Calculated properties

We ran DFT (r2SCAN) on LuIrBe4 (F-43m, No. 216) and found that its net magnetic moment μ is 0.0 μB per atom.

When Sr9La6Al6Re2Tc2O35 (C2/m, No. 12) is calculated with DFT (r2SCAN), the net magnetic moment μ is 0.0 μB per atom.

When Y3Zr2N4 (P-3m1, No. 164) is calculated with r2SCAN+rVV10, the net magnetic moment μ is 0.0 μB per atom.

When Fe2Co (P-3m1, No. 164) is calculated with DFT (r2SCAN), the net magnetic moment μ is 2.4 μB per atom.

We ran DFT-LDA on Y3FeNi (C2/m) and found that its net magnetic moment μ is 0.0 μB per atom.

We ran r2SCAN+U on ZnNi2O4 (I4_1/a, No. 88) and found that its net magnetic moment μ is 0.3 μB per atom.

When DyZr3N2 (P-3m1, No. 164) is calculated with DFT (r2SCAN) (remark: 4f moments left out), the net magnetic moment μ is 0.0 μB per atom.

When Nb5Se4 (I4/m, No. 87) is calculated with r2SCAN+rVV10, the net magnetic moment μ is 0.0 μB per atom.

When BaClF5 (I4/mcm) is calculated with DFT (r2SCAN), the net magnetic moment μ is 0.0 μB per atom.

When SrFe4Si2P2 (P4/nmm) is calculated with DFT (r2SCAN), the net magnetic moment μ is 0.0 μB per atom.

When Li4O(O2) (P6_3mc, No. 186) is calculated with DFT (r2SCAN), the net magnetic moment μ is 0.0 μB per atom.

We ran DFT (r2SCAN) on Cr5Co3P4 (Pm, No. 6) and found that its net magnetic moment μ is 0.0 μB per atom.

When PtAs2O6 (P-31m, No. 162) is calculated with DFT (r2SCAN), the net magnetic moment μ is 0.0 μB per atom.

We ran DFT (r2SCAN) on AlF3 (R3m, No. 160) and found that its net magnetic moment μ is 0.0 μB per atom.

When Ni3CuAl4 (P4/mmm, No. 123) is calculated with DFT (r2SCAN), the net magnetic moment μ is 0.0 μB per atom.

When CaMo4Au2 (P4mm, No. 99) is calculated with DFT (r2SCAN) (remark: the magnetic order is undecided), the net magnetic moment μ is 0.0 μB per atom.

We ran DFT (r2SCAN) on CuFeVO5 (C2/c) and found that its net magnetic moment μ is 0.0 μB per atom.

We ran DFT (r2SCAN) on Li2Tc4O9 (P-3c1, No. 165) and found that its net magnetic moment μ is 0.0 μB per atom.

We ran DFT (r2SCAN) on Ba3Sc4O9 (P63/m) and found that its net magnetic moment μ is 0.0 μB per atom.

We ran DFT (r2SCAN) on Ba2MoN2 (R-3, No. 148) and found that its net magnetic moment μ is 0.0 μB per atom.

We ran DFT (r2SCAN) on Cs9Os4O21 (P1) (remark: the magnetic order is undecided) and found that its net magnetic moment μ is 0.0 μB per atom.

We ran DFT (r2SCAN) on Cu2ZrGeO6 (C2/c, No. 15) and found that its net magnetic moment μ is 0.0 μB per atom.

We ran r2SCAN+U on CaCr2O4 (Pnma, No. 62) and found that its net magnetic moment μ is 0.0 μB per atom.

We ran r2SCAN+rVV10 on Ti(CO3)2 (I-42d) and found that its net magnetic moment μ is 0.0 μB per atom.

We ran DFT (r2SCAN) on NaFe4Sb12 (P2/m, No. 10) and found that its net magnetic moment μ is 0.0 μB per atom.

We ran r2SCAN+rVV10 on CuPtSe2 (P2_1/m, No. 11) and found that its net magnetic moment μ is 0.0 μB per atom.

When CaY2H6 (Immm, No. 71) is calculated with DFT (r2SCAN), the net magnetic moment μ is 0.0 μB per atom.

When SiAs2Se7 (P2_1/c, No. 14) is calculated with r2SCAN+rVV10, the net magnetic moment μ is 0.0 μB per atom.

We ran r2SCAN+U on Mn2SiO4 (R-3, No. 148) and found that its net magnetic moment μ is 0.0 μB per atom.

We ran DFT (r2SCAN) on LiCuFe3Se4 (P-43m, No. 215) (remark: the magnetic order is undecided) and found that its net magnetic moment μ is 0.4 μB per atom.

We ran DFT (r2SCAN) on NbCrMnAl5 (I4mm, No. 107) and found that its net magnetic moment μ is 0.0 μB per atom.

When Ga3TiO6 (P-1, No. 2) is calculated with r2SCAN+U+rVV10, the net magnetic moment μ is 0.0 μB per atom.